First-principles data

Crystal; Case; Functional; Remark; Result
bare copper(111); "reaction Si(OH)(OtBu)3 → C12H27O4Si* + H* (by O-H scission; Si(OH)(OtBu)3 = tris(tert-butoxy)(hydroxy)silane), supercell area of 1.48 nm²"; rev-vdW-DF2//r2SCAN+rVV10; not checked against measurements; E(adsorbed products) − E(separated reactants), with the surface annealed -1.18 eV
4H-SiC(0001) surface with each outermost Si atom capped by a single H; reaction Si-H* + Hf(NEtMe)4 → Si-NEtMe* + HfH(NEtMe)3 (Hf(NEtMe)4 = tetrakis(ethylmethylamido)hafnium), supercell area of 1.56 nm²; r2SCAN+rVV10; "this method missed its lab check on barriers; a lower path may exist; on the hexagonally stacked one of this polytype's two terraces"; "activation energy E_a referenced to the adsorbed state 2.57 eV; transition-state level, with the zero of energy at the separated reactants 1.92 eV"
bare molybdenum(110); "Mo(CO)6 adsorbed on a full inhibitor layer of (dimethylamino)dimethyl(octyl)silane (bound by SiMe2(nOct)(NMe2) → SiC12H28N* + ½ H2; 2.6 per nm²), lateral cell area 1.54 nm², under 10 Pa of gas"; transition-state theory on rev-vdW-DF2//r2SCAN+rVV10; "not checked against measurements; with estimated vibrations"; base-10 logarithm of the equilibrium fractional coverage of the intact adsorbate at 250 °C, without reactions -8.7
hydroxylated rutile SnO2 (110) slab with 4.7 terminal OH/nm² and 4.7 bridging OH/nm²; "reaction Ru(tmm)(CO)3 → Ru(tmm)(CO)2* + CO (Ru(tmm)(CO)3 = tricarbonyl(trimethylenemethane)ruthenium) at a full inhibitor layer of (dimethylamino)trimethylsilane (bound by SiMe3(NMe2) + H* → SiC3H9* + C2H7N; 2.3 per nm²), lateral cell area 1.29 nm², under 10 Pa of gas"; transition-state theory on HSE06-D3(BJ)//r2SCAN+rVV10; "not checked against measurements; from a constrained structure, not a true saddle; its electronic state is in doubt; sensitive to the slab's thickness; with estimated vibrations"; log10 of the first-order rate constant for reaction of the adsorbed species, in s⁻¹, at 250 °C -34.4
Mo native oxide, modeled as a-MoO3 with 4.1 OH/nm²; "bis(ethylcyclopentadienyl)ruthenium adsorbed on a full inhibitor layer of bis(dimethylamino)dimethylsilane (bound by SiMe2(NMe2)2 + H* → SiC4H12N* + C2H7N; 2.0 per nm²), supercell area of 1.46 nm²"; transition-state theory on optB88-vdW//r2SCAN+rVV10; "not checked against measurements; one patch of a glass that a learned potential made; with estimated vibrations"; "activation energy of non-dissociative desorption at 250 °C (Arrhenius) 0.89 eV; 150 °C rate constant for desorption as the intact molecule, as log10(k/s⁻¹) 7.6; 250 °C rate constant for desorption as the intact molecule, as log10(k/s⁻¹) 9.7; 350 °C rate constant for desorption as the intact molecule, as log10(k/s⁻¹) 11.0"
bare (100) face of TiN; "tricarbonyl(trimethylenemethane)ruthenium adsorbed on a full inhibitor layer of trimethoxy(phenyl)silane (bound by SiPh(OMe)3 → SiC8H11O2* + CH3O*; 1.1 per nm²), supercell area of 1.78 nm²"; rev-vdW-DF2//r2SCAN+rVV10; "not checked against measurements; the adsorbed precursor has a lower state, perhaps behind a barrier"; non-dissociative adsorption energy (negative if bound) -0.61 eV
bare platinum(111); reaction Ru(acac)2(CO)2 → Ru(acac)(CO)2* + acac* (Ru(acac)2(CO)2 = bis(acetylacetonato)dicarbonylruthenium), lateral cell area 1.67 nm², under 10 Pa of gas; transition-state theory on r2SCAN+rVV10; "this method missed its lab check on sticking probabilities; a higher saddle may lie on the way; its electronic state is in doubt; the adsorbed molecule has a nearly broken bond; the product can fall back, so it assumes a further step that takes 1 s; the saddle may be that of another motion; with estimated vibrations"; "log10(net TOF / s⁻¹) at 150 °C, without competing reactions 0.5; log10(net TOF / s⁻¹) at 250 °C, without competing reactions 0.2; log10(net TOF / s⁻¹) at 350 °C, without competing reactions 0.1; log10(net TOF / s⁻¹) at 450 °C, without competing reactions 0.0"
bare ruthenium(0001); "(cyclopentadienyl)tris(dimethylamido)hafnium adsorbed on a full inhibitor layer of octylphosphonic acid (bound by OctPO3H2 → PC8H18O3* + ½ H2; 5.7 per nm²), less one molecule per cell,, lateral cell area 1.57 nm², under 10 Pa of gas"; transition-state theory on optB88-vdW//r2SCAN+rVV10; "not checked against measurements; the reference layer relaxed to a lower form; with estimated vibrations"; base-10 logarithm of the equilibrium fractional coverage of the intact adsorbate at 250 °C, without reactions -6.4
hydroxylated monoclinic HfO2(-111), with 2.3 terminal OH and 2.3 bridging OH per nm²; "reaction O-H* + Hf(NMe2)4 → O-Hf(NMe2)3* + HNMe2 (Hf(NMe2)4 = tetrakis(dimethylamido)hafnium) at a full inhibitor layer of aniline (bound by aniline + OH* → C6H6N* + H2O; 4.6 per nm²), less one molecule per cell,, 1.31 nm² cell"; HSE06-D3(BJ)//r2SCAN+rVV10; not checked against measurements; reaction energy including product desorption, relative to the separated reactants 1.41 eV
β-Si3N4(0001) slab with coverages of 6.0 nm⁻² for Si-H and 6.0 nm⁻² for NH; reaction Si-H* + Ru(tmm)(CO)3 → Si-Ru(CO)3(tmm·H)* (Ru(tmm)(CO)3 = tricarbonyl(trimethylenemethane)ruthenium), lateral cell area 1.50 nm², under 10 Pa of gas; transition-state theory on optB88-vdW//r2SCAN+rVV10; "r2SCAN+rVV10 missed its lab check on sticking probabilities; from a constrained structure, not a true saddle; the product can fall back, so it assumes a further step that takes 1 s; with estimated vibrations"; "log10(net TOF / s⁻¹) at 150 °C, without competing reactions -17.6; log10(net TOF / s⁻¹) at 250 °C, without competing reactions -17.0; log10(net TOF / s⁻¹) at 350 °C, without competing reactions -16.6; log10(net TOF / s⁻¹) at 450 °C, without competing reactions -16.3"
bare cobalt(0001); "reaction Hf(NMe2)4 → C8H23HfN4* + H* (by C-H scission; Hf(NMe2)4 = tetrakis(dimethylamido)hafnium) at a full inhibitor layer of butanal (bound by butanal → C4H7O* + ½ H2; 6.1 per nm²), less one molecule per cell,, supercell area of 1.47 nm²"; rev-vdW-DF2//r2SCAN+rVV10; "not checked against measurements; an unconfirmed saddle; the inhibitors move aside, over an unknown barrier; the reference layer relaxed to a lower form"; "transition-state level, with the zero of energy at the separated reactants 1.30 eV; activation energy E_a referenced to the adsorbed state 1.85 eV"
bare tungsten(110); "reaction WOCl4 → WOCl3* + Cl* at a full inhibitor layer of (dimethylamino)trimethylsilane (bound by SiMe3(NMe2) → SiC5H14N* + ½ H2; 2.0 per nm²), less one molecule per cell,, lateral cell area 1.48 nm², under 10 Pa of gas"; transition-state theory on optB88-vdW//r2SCAN+rVV10; "not checked against measurements; an upper limit; with estimated vibrations"; "log10(net TOF / s⁻¹) at 250 °C, without competing reactions 4.1; log10(net TOF / s⁻¹) at 400 °C, without competing reactions 4.0; log10(net TOF / s⁻¹) at 550 °C, without competing reactions 4.0"
amorphous WO3 with 4.1 OH per nm² (a model of tungsten's native oxide), carrying the product of O-H* + Ru(EtCp)(NC4H4) → O-Ru(EtCp)* + pyrrole; reaction Ru(EtCp)* + H2 → RuH* + EtCpH, lateral cell area 1.46 nm², under 10 Pa of gas; transition-state theory on HSE06-D3(BJ)//r2SCAN+rVV10; "not checked against measurements; a lower path may exist; one patch of a glass that a learned potential made; the reference surface relaxed to a lower form; with estimated vibrations"; log10 of the rate constant of the reverse reaction in s⁻¹ at 250 °C 7.6
wurtzite CoO(0001) with 5.7 bridging OH per nm² (a model of cobalt's native oxide); reaction O-H* + Hf(NO3)4 → O-Hf(NO3)3* + HNO3, 1.40 nm² cell; rev-vdW-DF2//r2SCAN+rVV10; "not checked against measurements; this method nearly closes the oxide's gap"; "E(adsorbed products) − E(separated reactants) -1.29 eV; reaction energy including product desorption, relative to the separated reactants -1.18 eV; energy required to desorb the gaseous product 0.11 eV"
amorphous Al2O3 bearing 7.2 fluorine atoms per square nanometer; "tricarbonyl(trimethylenemethane)ruthenium adsorbed on a full inhibitor layer of aniline (bound by aniline → aniline*; 0.9 per nm²), supercell area of 1.11 nm²"; HSE06-D3(BJ)//r2SCAN+rVV10; "not checked against measurements; one patch of a glass that a learned potential made; the slab has a lower form"; non-dissociative adsorption energy (negative if bound) -0.73 eV
hydroxylated monoclinic ZrO2(-111), with 4.5 bridging OH per nm²; "MoCl5 adsorbed on a full inhibitor layer of ethanol (bound by EtOH + OH* → C2H5O* + H2O; 4.5 per nm²), less one molecule per cell,, 1.33 nm² cell, gas at 10 Pa"; transition-state theory on HSE06-D3(BJ)//r2SCAN+rVV10; "not checked against measurements; with estimated vibrations"; base-10 logarithm of the equilibrium fractional coverage of the intact adsorbate at 400 °C, without reactions -0.1
H-covered Si0.5Ge0.5(100)-(2×1) in which both atoms of every dimer carry one H each; reaction GeCl4 → GeCl3* + Cl*, lateral cell area 1.22 nm², under 10 Pa of gas; transition-state theory on HSE06-D3(BJ)//r2SCAN+rVV10; "r2SCAN+rVV10 missed its lab check on sticking probabilities; one random arrangement of the alloy; other bonds change too; with estimated vibrations"; "log10(net TOF / s⁻¹) at 150 °C, without competing reactions -13.3; log10(net TOF / s⁻¹) at 250 °C, without competing reactions -10.6; log10(net TOF / s⁻¹) at 350 °C, without competing reactions -8.8; log10(net TOF / s⁻¹) at 450 °C, without competing reactions -7.5"
Si(100)(2×1) saturated with one NH2/H pair per dimer (all NH2 on one side of the row); "reaction [C4H9S]* + MoCl5 → Cl* + [C4H9S]MoCl4 at a full inhibitor layer of butanethiol (bound by BuSH + NH2* → C4H9S* + NH3; 3.4 per nm²), less one molecule per cell,, lateral cell area 1.18 nm², under 10 Pa of gas"; transition-state theory on rev-vdW-DF2//r2SCAN+rVV10; "not checked against measurements; an unconfirmed saddle; with estimated vibrations"; "log10(net TOF / s⁻¹) at 250 °C, without competing reactions -0.3; log10(net TOF / s⁻¹) at 400 °C, without competing reactions -0.4; log10(net TOF / s⁻¹) at 550 °C, without competing reactions -0.4"
α-cristobalite SiO2(101) with 4.9 single silanols per nm²; "reaction O-H* + HfCp(NMe2)3 → O-Hf(NMe2)3* + CpH (with further changes of bonds; HfCp(NMe2)3 = (cyclopentadienyl)tris(dimethylamido)hafnium), 1.63 nm² cell"; HSE06-D3(BJ)//r2SCAN+rVV10; "not checked against measurements; other bonds change too"; reaction energy including product desorption, relative to the separated reactants -2.11 eV
clean CoSi2(111) surface with Si-Co-Si trilayer termination; "reaction C5H14NSi* → CH3* + C4H11NSi* at a full inhibitor layer of (dimethylamino)trimethylsilane (bound by SiMe3(NMe2) → SiC5H14N* + H*; 2.7 per nm²), supercell area of 1.10 nm²"; transition-state theory on r2SCAN+rVV10; "this method missed its lab check on layers' densities and losses; faster ways of decomposing weren't searched; the products may lie far above their lowest places; with estimated vibrations"; "log10(net TOF / s⁻¹) at 150 °C, without competing reactions -16.5; log10(net TOF / s⁻¹) at 250 °C, without competing reactions -10.9; log10(net TOF / s⁻¹) at 350 °C, without competing reactions -7.1; log10(net TOF / s⁻¹) at 450 °C, without competing reactions -4.3"
disordered RuO2/Ru(0001) with 3.8 OH nm⁻², a stand-in for ruthenium's native oxide; full inhibitor layer of pyridine (bound by pyridine → pyridine*), supercell area 1.57 nm², surface density 1.9 molecules per nm²; r2SCAN+rVV10; "one more molecule would fit; one patch of a glass that a learned potential made"; electronic work function (eWF) 3.25 eV
pristine C54-TiSi2(001); "H2O adsorbed on a full inhibitor layer of aniline (bound by aniline → C6H6N* + H*; 4.5 per nm²), supercell area of 1.57 nm²"; transition-state theory on rev-vdW-DF2//r2SCAN+rVV10; "r2SCAN+rVV10 missed its lab check on layers' densities and losses; the slab has a lower form"; "activation energy of non-dissociative desorption at 250 °C (Arrhenius) 0.64 eV; 150 °C rate constant for desorption as the intact molecule, as log10(k/s⁻¹) 8.7; 250 °C rate constant for desorption as the intact molecule, as log10(k/s⁻¹) 10.2; 350 °C rate constant for desorption as the intact molecule, as log10(k/s⁻¹) 11.2; 450 °C rate constant for desorption as the intact molecule, as log10(k/s⁻¹) 11.8"